Simulation summary

Pt5Cu3Al2 [C2/m] by DFT (LDA) -> electronic density of states near the Fermi level (within about 0.4 eV) 0.488 states/eV per atom
ZrRuP [Pnma], S substituting for P, 1 in 8 by TPSS -> electronic density of states near the Fermi level (within about 0.4 eV) 0.525 states/eV per atom
Ga6PNAs3Sb [P1] by DFT (LDA) -> electronic density of states near the Fermi level (within about 0.4 eV) 0.090 states/eV per atom
rock-salt ScAs [Fm-3m] by DFT (LDA) -> electronic density of states near the Fermi level (within about 0.4 eV) 0.156 states/eV per atom
Zr3Ti2N5 [R-3m] by WC -> electronic density of states near the Fermi level (within about 0.4 eV) 0.375 states/eV per atom
monoclinic Ni3PdSi4 [Pm], Fe-on-Ni substitution (site 3 of 3), on 1 of 12 sublattice sites by DFT (r2SCAN) -> electronic density of states near the Fermi level (within about 0.4 eV) 0.274 states/eV per atom
tetragonal Al5CuMoW [P4/mmm], neutral Cu vacancy, 32-atom host supercell by DFT-PBE -> electronic density of states near the Fermi level (within about 0.4 eV) 0.201 states/eV per atom
tetragonal LaCa3Si8 [P-4m2], Al-on-Si substitution (site 1 of 4), Al doping level: 12.5% by DFT (LDA) -> electronic density of states near the Fermi level (within about 0.4 eV) 0.304 states/eV per atom
PtSSe, two-dimensional (2D) nanosheet by DFT (r2SCAN) -> electronic density of states near the Fermi level (within about 0.4 eV) 0.001 states/eV per atom
hexagonal WNbS4 [P-6m2], neutral antisite W on the Nb sublattice, 24-atom host supercell by PBE+D3(BJ) (remark: doubtful) -> electronic density of states near the Fermi level (within about 0.4 eV) 0.286 states/eV per atom
cubic Ti4FeMnO8 [F-43m] by DFT-PBEsol -> electronic density of states near the Fermi level (within about 0.4 eV) 0.631 states/eV per atom, spin polarization ratio near the Fermi energy -39.10 %, maximum atom-resolved spin moment 4.165 μB, energy relative to the composition-weighted average of MnTi2O4 and FeTi2O4 in their Fd-3m forms -2.445 meV/atom
orthorhombic PdPt3Si2 [C222], neutral Pt vacancy (site 3 of 3), 24-atom host supercell by DFT-PBE -> electronic density of states near the Fermi level (within about 0.4 eV) 0.346 states/eV per atom
rhombohedral Al4CuPt3 [R3] by DFT-PBE -> electronic density of states near the Fermi level (within about 0.4 eV) 0.214 states/eV per atom
SnGe [F-43m] by DFT-PBEsol -> electronic density of states near the Fermi level (within about 0.4 eV) 0.071 states/eV per atom, GH 30.96 GPa, E_Hill 77.60 GPa, stiffness matrix element C11 81.96 GPa, stiffness matrix element C12 37.61 GPa, stiffness matrix element C44 38.72 GPa
hexagonal AlTi2N [P63/mmc], Sn-on-Ti substitution, on 1 of 16 sublattice sites by DFT (r2SCAN) -> electronic density of states near the Fermi level (within about 0.4 eV) 0.415 states/eV per atom
trigonal VZrN2 [P-3m1], (0001) biaxial strain ε∥ = -4.5%, ordered-cell indexing by DFT (r2SCAN) -> electronic density of states near the Fermi level (within about 0.4 eV) 0.513 states/eV per atom
hexagonal Zn5Ag5Sr2 [P6mm] by DFT (LDA) (remark: doubtful) -> electronic density of states near the Fermi level (within about 0.4 eV) 0.485 states/eV per atom
NbMoS2Se2 [P-6m2] by RPBE (remark: doubtful) -> electronic density of states near the Fermi level (within about 0.4 eV) 0.422 states/eV per atom
hexagonal VMoS4 [P-6m2], As-on-S substitution (next to 3 Mo), As doping level: 25% by DFT (LDA) -> electronic density of states near the Fermi level (within about 0.4 eV) 0.703 states/eV per atom
monoclinic W3NbS4Se4 [Pm], neutral antisite S on the Se sublattice (site 1 of 4), 24-atom host supercell by TPSS (remark: doubtful) -> electronic density of states near the Fermi level (within about 0.4 eV) 0.248 states/eV per atom
trigonal Pt2SnSe6 [P-3m1] by r2SCAN+rVV10 -> electronic density of states near the Fermi level (within about 0.4 eV) 0.167 states/eV per atom
monoclinic Zr2NbHf2N5 [C2/m] by DFT (LDA) -> electronic density of states near the Fermi level (within about 0.4 eV) 0.325 states/eV per atom
monoclinic W2NbTa [P2/m], Zr-on-Nb substitution, Zr doping level: 25% by DFT (LDA) -> electronic density of states near the Fermi level (within about 0.4 eV) 0.784 states/eV per atom
tetragonal LiInO [P4/mmm], N-on-O substitution, on 1 of 8 sublattice sites by DFT-PBE -> electronic density of states near the Fermi level (within about 0.4 eV) 0.226 states/eV per atom
CsCl-type CaTl [Pm-3m] by WC -> electronic density of states near the Fermi level (within about 0.4 eV) 0.506 states/eV per atom
trigonal In3NPSb [P3m1], neutral antisite P on the Sb sublattice, 24-atom host supercell by WC -> electronic density of states near the Fermi level (within about 0.4 eV) 0.188 states/eV per atom
LiIn [Pm-3m], neutral Li vacancy, 32-atom cell by DFT (LDA) -> electronic density of states near the Fermi level (within about 0.4 eV) 0.312 states/eV per atom
monoclinic SnZrSe4 [P2/m], P-on-Se substitution (next to 2 Sn and 1 Zr), on 1 of 16 sublattice sites by PBE+D3(BJ) -> electronic density of states near the Fermi level (within about 0.4 eV) 0.286 states/eV per atom
Ta3NbC4 [I4/mmm], neutral Nb vacancy, 32-atom cell by DFT-PBE -> electronic density of states near the Fermi level (within about 0.4 eV) 0.311 states/eV per atom
hexagonal Ni4YB [P6/mmm] by DFT-PBE -> electronic density of states near the Fermi level (within about 0.4 eV) 0.561 states/eV per atom
hexagonal Nb3Ta2N5 [P-6m2], neutral B interstitial, 40-atom host supercell by DFT-PBEsol -> electronic density of states near the Fermi level (within about 0.4 eV) 0.172 states/eV per atom
orthorhombic Ni4GeSi3 [Amm2] by AM05 -> electronic density of states near the Fermi level (within about 0.4 eV) 0.302 states/eV per atom